Calculated properties

r²SCAN+D3(BJ) gives MgZn2O3(11-20) (space group P-3m1) (t_film = 6.0 Å) an IP of 5.08 eV. r²SCAN+rVV10 gives Mg3Se2Te(010) (space group Cc) (t_film = 13.0 Å) an IP of 6.35 eV. WC predicts that KCaBr3(11-20) (space group R-3) (t_film = 7.6 Å) has an IP of 6.66 eV. vdW-DF-C09 predicts that YWN3(010) (space group Ama2) (t_film = 21.7 Å) has an IP of 4.67 eV. r²SCAN+D3(BJ)-ATM predicts that ScHfTaO6(100) (space group P42nm) (t_film = 4.8 Å) has an IP of 8.03 eV. r²SCAN+D3(BJ)-ATM gives CaCdPH(11-20) (space group P63mc) (t_film = 10.5 Å) an IP of 4.45 eV. HSEsol predicts that the (010) surface of Cs5H4Br (space group C2/m) (9.1 Å film) has an IP of 3.80 eV. HSE03 predicts that the (100) surface of GaAl4Sb5 (space group I-4m2) (8.7 Å film) has an IP of 5.11 eV.